Calculated properties

With r2SCAN+rVV10//rev-vdW-DF2, we obtain for the elementary step Si2H6* → SiH3SiH2* + H* on the Co/Si-terminated CoSi(100) surface precovered by 0.6 iPr-dad nm⁻² (1.56 nm² cell, iPr-dad: 1,4-diisopropyl-1,4-diazabutadiene) (remark: the same calculation in rev-vdW-DF2 missed its lab check on clean surfaces' barriers; it may split as it lands; the slab's lower magnetic state isn't used) a transition-state energy relative to the adsorbed reactant of 0.25 eV. With r2SCAN+rVV10, we obtain for an isolated Zr adatom on a 1T-ZrS2 monolayer (remark: this method missed its lab check on metal adatoms; may depend on the cell and k-mesh) an atomic adsorption energy with respect to the isolated atom (negative means binding) of -5.446 eV. With PBEsol (partly with r2SCAN force constants) + T-matrix and Boltzmann transport, we obtain for Mn on Si's site in 4H-SiC (P63mc) (4H polytype, quasi-cubic (k) Si site, charge -1, 4 unpaired electrons, no free-carrier scattering, 1e20 defects/cm³, averaged over directions) (remark: the same calculation in r2SCAN missed its lab check on dopants that give free carriers; leaves out scattering by the defect's spin or reorientation; rough, as its electronic state depends on the k-points; rough, as an atom is too loosely held to be harmonic; sensitive to a small gap between the defect's levels) a phonon thermal conductivity at 300 K with the defect's mass mismatch but unchanged force constants of 284 W m-1 K-1. With TASK on r2SCAN geometries, we obtain for Br_Se-doped wurtzite CdSe (P63mc, 6.25% of Se sites, 1.1×10²¹ cm⁻³) (neutral dopants in a periodic supercell, lattice constants fixed at the undoped r2SCAN+rVV10 values, without SOC) (remark: not checked against measurements) an Ω_cell × rms electron–dopant matrix element M_kk′ for k and k′ 0.45 Å⁻¹ apart at 0.98 eV from the band edge of 50 eV Å³. Calculations on the reaction Ru(tmm)(CO)3(g) + 6 O2(g) → Ru(s) + 5 CO2(g) + 2 CO(g) + 3 H2O(g) (tmm: trimethylenemethane) with rev-vdW-DF2 (remark: this method missed its lab check, putting depositions too far uphill) yield an electronic energy change of the reaction, ΔE of -23.96 eV, a Gibbs free energy change at 200 °C for gaseous reactants and products each at 1 bar of -25.73 eV, a Gibbs free energy change at 300 °C for gaseous reactants and products each at 1 bar of -26.12 eV and a Gibbs free energy change at 400 °C for gaseous reactants and products each at 1 bar of -26.50 eV. Calculations on interstitial silver in wurtzite GaN (P63mc) (charge +2, spin 1/2, about Cs symmetry, nucleus: N with 3 Ga at 1.90 to 2.01 Å and 1 Ag at 2.07 Å, with the most spin) with hybrid DFT (HSE06) yield a ¹⁴N isotropic hyperfine coupling constant of 26.2 MHz, a ¹⁴N anisotropic hyperfine constant b (A∥ = a + 2b) of 30.2 MHz, a C_Q(¹⁴N) of 4.08 MHz, an asymmetry parameter of the electric-field-gradient (EFG) tensor of 0.09, an integrated spin magnetization in the atom's Voronoi volume of 0.626 electrons and a site-projected net spin of s character (PAW sphere) of 0.017 electrons. Calculations on SiH2(NEt2)2 adsorbed on bare TiN(111), ending in Ti (intact molecule, surface coverage 0.68 nm^-2) with r2SCAN+rVV10 (remark: the slab's magnetism is unchecked; the slab's magnetism is probably much exaggerated; at best metastable, as a reacted form is lower in r2SCAN+rVV10) yield a net Bader charge of the adsorbate of -1.34 e, a ΔΦ of -0.93 eV and a size of the Hirshfeld-partitioned spin moment on the adsorbed species of 0.42 μB. Calculations on a V_O–F pair near the amorphous Al2O3/β-Ga2O3(-201) heterointerface (distance from interface 2 into the amorphous Al2O3: 0.7 Å) with hybrid DFT (HSE06) (remark: one site in one model; a lower structure may be missing; not checked against measurements) yield a binding energy (positive if bound) relative to a free F atom (Fermi level at the VBM of β-Ga2O3) of 2.38 eV and a binding energy (positive if bound) relative to a free F atom (Fermi level at mid-gap of β-Ga2O3) of 4.48 eV. Calculations on gaseous MgCl(SH) (name: chloro(sulfanyl)magnesium) with G0W0@ωB97X-D3(BJ)//ωB97X-D3(BJ) (remark: not checked against measurements) yield an E_B of occupied level 2 (numbered from the HOMO, degenerate levels grouped) of 11.0 eV, an E_B of occupied level 3 (numbered from the HOMO, degenerate levels grouped) of 11.7 eV, an E_B of occupied level 4 (numbered from the HOMO, degenerate levels grouped) of 12.9 eV, an E_B of occupied level 5 (numbered from the HOMO, degenerate levels grouped) of 14.0 eV, an E_B of occupied level 6 (numbered from the HOMO, degenerate levels grouped) of 22.0 eV and an E_B of occupied level 7 (numbered from the HOMO, degenerate levels grouped) of 24.2 eV. With HSE06 on r2SCAN geometries, we obtain for an O atom (bonded to 2 In and 3 Zn; 3.96 Å from the defect) at an O vacancy (charge 0; the missing O was bonded to 2 In and 1 Zn; nearest metals Zn at 1.6 Å, In at 1.7 Å, In at 1.8 Å, In at 3.3 Å and Zn at 3.6 Å) in a-InZnO (In:Zn = 1:2) (remark: such values missed their lab check; a learned potential made the glass) an oxygen-17 quadrupolar coupling C_Q of 2.10 MHz. With DFT (r2SCAN), we obtain for an osmium atom occupying a nitrogen lattice site in cubic HfN (Fm-3m) an Os Bader charge of -2.13 e, a local magnetic moment on Os of 0 μB, an Ω_rel of 18.2 Å³ and a nearest Os–Hf separation of 2.43 Å. With rev-vdW-DF2//r2SCAN+rVV10, we obtain for the reaction 1/2 H2(g) → H(surface) on initially bare Rh(100), after adsorbing 27.9 H per nm² (1.15 nm² cell) (remark: r2SCAN+rVV10 missed its lab check; r2SCAN+rVV10's magnetism here may be an artefact) a mean energy change of the reaction on going from zero to this coverage of -0.36 eV and an avg. reaction energy, initial coverage 20.9 nm⁻², final coverage as stated of -0.13 eV. Calculations on interstitial Na in InAl3As4 (P-43m) (an ordered alloy) with DD-RSH-CAM + a hydrogenic model with r2SCAN's band mass (remark: a lower state may be missing; this method missed its lab check) yield a transition level ε(+/0) measured from the VBM of 2.20 eV and a transition level ε(+/0) measured down from the CBM of 0.06 eV. With LAK on r2SCAN geometries, we obtain for a Zn atom (bonded to 3 O; to 4 O without the defect; 2.00 Å from the defect) at an O vacancy holding one H (charge -1; as H on metal; the missing O was bonded to 2 In and 2 Zn; nearest metals Zn at 2.0 Å, In at 2.0 Å, Zn at 2.2 Å, In at 2.4 Å and Zn at 3.1 Å) in amorphous In-Ga-Zn oxide (In:Ga:Zn = 5:1:6) (remark: such values missed their lab check; a learned potential made the glass; it may ionize in a larger cell; metals trap two of the electrons, and in HSE06 such forms are almost never as stable as charge +1) a C_Q (e²qQ/h) of ⁶⁷Zn of -15.0 MHz. With DFT (LDA), we obtain for monoclinic (P21/c) HfO2 with Sc on 6.25% of the cation sites and compensating vacancies on 1.56% of the O sites (clamped to the polar phase's (111) plane at -1% biaxial strain, in its own lowest orientation, one quasi-random Hf30Sc2O63 cell) (remark: not checked against measurements; the monoclinic phase is strongly distorted) a ΔE vs. polar Pca21 film of 35.9 meV per formula unit. Calculations on an O atom (of a hydroxyl; neighbours Zn at 2.01 Å (which has 4 O), In at 2.28 Å (6 O), In at 2.30 Å (5 O); H at 0.987 Å; 0.99 Å from the defect) at interstitial H (charge +1; as a hydroxyl; nearest metals Zn at 2.4 Å, In at 2.6 Å, In at 2.7 Å, Zn at 2.9 Å and Zn at 3.0 Å) in non-crystalline InGaZnO4 formed by cooling at 3 kelvin per picosecond with r2SCAN with a full core hole (remark: such values missed their lab check; a learned potential made the glass) yield a change in oxygen K-edge X-ray absorption onset energy from that of the same atom without the defect of 2.11 eV and an O K-edge XAS centroid shift vs. the same atom in the defect-free structure of 0.92 eV. Calculations on the band of the O-H stretch of hydrogen-bonded OH bonded to two Hf (the higher in wavenumber of 2 such; one mode per cell) at the reacting site after the step O-H* + (O)2HfCl2* → (O)3HfCl* + HCl (earlier: HfCl4 binds at O-H and loses Cl as HCl, then the grafted group loses Cl as HCl to another O-H; one surface proton had also moved) on hydroxylated (001) surface of monoclinic HfO2 with 7.6 bridging OH groups per nm² (cell covering 1.1 square nanometres) with r2SCAN+rVV10 (remark: such values missed their lab check in r2SCAN+rVV10; the product may have lower forms; rough for a hydrogen-bonded group) yield a Morse-corrected vibrational frequency of 3267 cm⁻¹. With ωB97M-V/C-PCM//B3LYP-D4 with no outer waters, we obtain for the aqueous equilibrium [MoO2(C6H5O2)2] + C6H6O2 ⇌ [MoO(C6H4O2)(C6H5O2)2] + H2O (ligand, in any protonation state: catecholate) (remark: not checked against measurements, and ωB97M-V/SMD's mean absolute error on binding constants is 9.3 log units) a log_10 K (25 °C) of -1.9. With hybrid DFT (HSE06), we obtain for C_S in the top S plane paired with the nearest-site C_S in the bottom plane of free-standing ML 2H-WS2 a favored charge state with the Fermi energy at the gap centre of -1 e, a maximum stable charge state of 0.00 e and a lowest accessible stable charge state q of -2 e. With r2SCAN+rVV10, we obtain for the reaction Sn(CH3)3* + F* → Sn vacancy + SnF(CH3)3(g) at a top Sn atom (originally bonded to 5 O and 1 F) on fluorinated rutile SnO2(110) surface with F coverage of 9.3 nm⁻² (simulation cell with a 1.29 nm² cross-section parallel to the surface) (remark: not checked against measurements; a state may be metastable; sensitive to the slab's thickness) an energy required for desorption of the etch product of 2.44 eV. Calculations on a phosphorus atom occupying an yttrium lattice site in rhombohedral YOF (R-3m) with DD-RSH-CAM yield a r_min(P–O), charge state q = -2 of 1.70 Å and a phosphorus displacement from the lattice site in the -2 charge state of 1.01 Å. With DFT (r2SCAN), we obtain for an O atom (bonded to 2 In and 2 Zn; 2.46 Å from the defect) at an O vacancy (charge +2; the missing O was bonded to 1 In and 3 Zn; nearest metals Zn at 2.2 Å, In at 2.2 Å, Zn at 2.3 Å, Zn at 2.3 Å and In at 2.8 Å) in amorphous oxide with a metal composition of In:Ga:Zn = 5:1:3 (remark: not checked against measurements; a learned potential made the glass; without the cell's charged background, about 0.2 eV higher per unit of positive charge; with the core hole its sign may differ) an O 1s binding energy shift without final-state effects, relative to the O average in the defect-free film of 0.14 eV and an initial-state O 1s core-level binding energy shift relative to the same atom in the defect-free structure of 0.40 eV. With DFT (r2SCAN), we obtain for vacancy-mediated iridium diffusion in cubic RuSi (Pm-3m) (occupying the Si lattice site, associated with a missing Si atom) (remark: this method missed its lab check; an upper bound) an E_a for diffusion at constant c_v of 1.90 eV. With PBEsol ΔSCF on r2SCAN+rVV10 geometries, we obtain for an Al atom (bonded to 4 W of the surface) of the adsorbed product of the step AlMe* → Al* + Me* (earlier: AlMe3 monomer dissociates at its bond to Me, then the fragment gives Me to the face) on bare W(110) surface (coverage 0.88 × 10¹⁴ cm⁻²) (remark: not checked against measurements; the product may have lower forms) a core-level Al 2p3/2 binding-energy shift (relative to Al bonded to 3 C in gaseous AlMe3, after adding the adsorbate-free surface's work function) of -2.57 eV. Calculations on a C atom (in C6H14NSi; bonded to 2 H and 2 C; one of 2 alike) of the adsorbed product of the step O-H* + SiMe3(NC4H8) → O-SiMe2(NC4H8)* + CH4 on α-cristobalite SiO2(101) slab with single (Q3) silanols at a coverage of 4.9 nm⁻² (coverage 0.61 × 10¹⁴ cm⁻²) with HSE06 ΔSCF on r2SCAN+rVV10 geometries (remark: not checked against measurements; the product may have lower forms) yield a core-level C 1s binding-energy shift (relative to C bonded to 2 H and 2 C in gaseous SiMe3(NC4H8)) of 0.03 eV. With DFT (r2SCAN), we obtain for one oxygen atom introduced into the amorphous W50Si20N30 structure (mean value for the set of cells) (remark: not checked against measurements; an unconverged hop may be higher; a learned potential made the glass) a zero-point correction to the activation energy of permeation (from triplet O2 gas) of 0.03 eV and a zero-point vibrational energy correction to the activation energy of diffusion of -0.02 eV. With DD-PBE0 on HSE06 geometries, we obtain for vanadium (V, which isn't a vacancy) on Si's site in Si2N2O (Cmc21) (charge -2, spin 3/2, about C1 symmetry, nucleus: V with 1 O at 1.92 Å and 3 N at 2.04 to 2.05 Å, part of the defect and with the most spin) (remark: transition-metal guests' couplings missed their lab check; the orbital term is left out, and may be large) an A_iso(⁵¹V) of -102 MHz and a dipolar ⁵¹V hyperfine coupling T (A∥ = a_iso + 2T) of 9.14 MHz. With PBE0-D3(BJ)/SMD//B3LYP-D4, we obtain for the aqueous-phase scission of the Si-O linkage by H3PO4 in the Si(CH3)(OH)2-OSiH3 cluster representing a low-κ SiCOH dielectric (6 additional explicit water molecules, 1 M etchant, associative mechanism) (remark: this method missed its lab check; a structure keeps a stray imaginary mode) a ΔG of the adduct intermediate with respect to the separate reactants at 25 °C of 70.2 kJ/mol. Calculations on the nucleophilic cleavage by F⁻ of the Si–N bond in the Si(NH2)3-NH2 cluster model of Si3N4 in aqueous media (2 additional explicit water molecules, 1 M etchant, associative mechanism) with ωB97M-V/C-PCM//B3LYP-D4 (remark: this method missed its lab check; the change with temperature is unreliable; ωB97M-V's Si-N barriers are far below those from measured etch rates) yield a lg(k/s⁻¹) per bond from Eyring theory at 80 °C and c(etchant) = 1 mol/L of 1.2. Calculations on Ho-doped polar orthorhombic HfO2 (Pca2₁) with Ho on 12.5% of cation sites and charge-compensating vacancies on 3.12% of O sites (fully relaxed at zero stress, one Hf28Ho4O62 special quasirandom structure, uniform switching path that exchanges the polar and spacer layers) with r2SCAN+rVV10 (remark: not checked against measurements) yield a transition-state energy for polarization switching, relative to the initial polar state of 50.3 meV per formula unit, an energy of the polarization-reversed state with respect to the starting state, for a fixed dopant arrangement of 41.1 meV per formula unit and a ½ΔP on switching, c-axis component of 43.5 μC/cm2. Calculations on a Zn atom (bonded to 4 O; 3.30 Å from the defect) at an O vacancy holding one H (charge +1; as H on metal; the missing O was bonded to 2 Ga and 1 Zn; nearest metals Ga at 1.6 Å, Ga at 2.0 Å, Zn at 2.5 Å, Zn at 3.1 Å and Zn at 3.3 Å) in a-GaZnO (Ga:Zn = 1:1) with HSE06 on r2SCAN geometries (remark: such values missed their lab check; a learned potential made the glass) yield a C_Q (e²qQ/h) of ⁶⁷Zn of -31.2 MHz. With r2SCAN+rVV10, we obtain for a surface Zr atom (bonded to 6 O, and to Cl of the adsorbate; 1.4 Å below the adsorbate-free surface's top heavy atom) beside intact adsorbed Cl2 on bare (-111) surface of monoclinic ZrO2 (coverage 0.75 × 10¹⁴ cm⁻²) (remark: at best metastable, as a reacted form is lower) a shortest Zr–O bond length of 2.05 Å, a d_max(Zr–O) of 2.20 Å and a Zr(surface)-Cl(adsorbate) bond distance of 2.68 Å.